Simulation summary

| Formula | Space group | Case | Method | Remark | Result |
|---|---|---|---|---|---|
| Ca3La3As2PS3 | Cm, no. 8 | on the lattice of Ca3Y3As2PS3 | r²SCAN | doubtful | electron effective mass 0.30 mₑ |
| B2 strontium telluride | - | at 3 GPa | HSE06+BSE | - | median photon energy hν for optical transitions 4.418 eV |
| Mg3Al2SiO8 | Cm, no. 8 | -0.5% biaxial strain in the (010) plane | PBEsol | doubtful | directional harmonic mean hole mass ⟨1/mh*⟩⁻¹ 3.699 mₑ |
| VCr2InB4 | Pmmm, no. 47 | - | HSE06 | - | density of electronic states g(E) within roughly 0.2 eV on either side of the Fermi level 0.263 states/eV per atom |
| Pt4CuAl3 | P2/m, no. 10 | - | PBEsol | without LO-TO splitting | highest Γ-point phonon frequency 345 cm-1 |
| Sr2AgMg | P21/m, no. 11 | - | PBEsol | - | density of electronic states g(E) within roughly 0.2 eV on either side of the Fermi level 0.746 states/eV per atom |
| B4BiAsSb2 | Amm2, no. 38 | -1.6% biaxial strain in the (001) plane | PBEsol | - | calculated minimum direct energy gap 0.509 eV |
| Kr (krypton) | Im-3m, no. 229 | - | MVS | - | median photon energy hν for optical transitions 14.36 eV |
| Ba2BiAsO6 | Fm-3m | - | DD-PBE0 | - | calculated minimum direct energy gap 4.110 eV |
| GaS2 | P-1, no. 2 | - | BEEF-vdW | - | bulk modulus 17 GPa |
| Na2BrI | R-3m | - | PBEsol+D3 | - | formation energy -1.80 eV atom⁻¹ |
| Fe2Co3 | P3m1 | -1% uniaxial strain along [0001] | PBEsol | - | V/N 10.7 Å³/atom |
| ZrMoS2Te2 | P-6m2 | - | SCAN | - | density of electronic states g(E) within roughly 0.2 eV on either side of the Fermi level 0.576 states/eV per atom |
| BeZn4S3Se2 | I-4m2, no. 119 | - | PET-MAD-S 1.6 (machine-learned potential) | - | bulk modulus 72 GPa |
| BaSr3Zr4O12 | P-42m, no. 111 | +1% biaxial strain in the (001) plane | PBEsol | - | electron effective mass 0.66 mₑ |
| CoPt4Cu3 | I4/mmm, no. 139 | - | r²SCAN | - | shear sound speed (polycrystalline) 2.144 km s⁻¹; θD from elastic constants 301.2 K |
| D019 Ti3In | - | -0.5% uniaxial strain along [1-100] | AM05 | - | density of electronic states g(E) within roughly 0.2 eV on either side of the Fermi level 0.995 states/eV per atom |
| La4CuO7 | C2/m, no. 12 | +1.6% uniaxial strain along [100] | MACE-MPA-0 (machine-learned potential) | - | total energy per atom referenced to zero strain 1.458 meV/atom; σ_uniaxial (tensile > 0) 1.889 GPa |
| Zn2HgS2Te | Imm2, no. 44 | - | Stillinger-Weber (force field) | without LO-TO splitting | highest Γ-point phonon frequency 444 cm-1 |
| C6H6N2O4S | Cc, no. 9 | - | GLLB-SC | doubtful | electron effective mass 7.40 mₑ |
| Ga2BPAs2 | Imm2 | +3% biaxial strain in the (001) plane | GW (G0W0 from r2SCAN) | - | calculated band-gap energy 0.93 eV |
| Zr6FeHg5 | Immm, no. 71 | - | r²SCAN | - | V/N 20.6 Å³/atom |
| MgSnCl6 | P312, no. 149 | - | PBEsol | - | bulk modulus 35 GPa |
| TiMo3Se2Te6 | P3m1, no. 156 | -1% biaxial strain in the (0001) plane | r²SCAN | - | density of electronic states g(E) within roughly 0.4 eV on either side of the Fermi level 0.277 states/eV per atom |